Calculated properties

formula & space group & functional & p-type Fermi-level pinning energy above the valence-band maximum [eV] & n-type doping limit below the conduction band minimum [eV] \\
\hline
zincblende boron arsenide & - & the study of doping limits (r²SCAN, against HSE06's band edges) & -0.98 & -0.20 \\
orthorhombic Mg₃In₂GaAs₃Se₃ & Pmm2 & the study of doping limits (r²SCAN, against HSE06's band edges) & -0.16 & -0.42 \\